Calculated properties

With HSE06, we obtain for KCdBiCl6 (P312) a unit-cell parameter a of 6.990 angstrom and a lattice constant c of 6.900 angstrom.